{"formula": "As2CaLaNi2", "sg": "P-3m1", "xc": "DFT (r2SCAN)", "electron-phonon resistivity at 300 K [μΩ cm]": 19.6}
{"formula": "Cu3Pd", "sg": "P6_3/mmc", "xc": "DFT (r2SCAN)", "electron-phonon resistivity at 300 K [μΩ cm]": 3.0}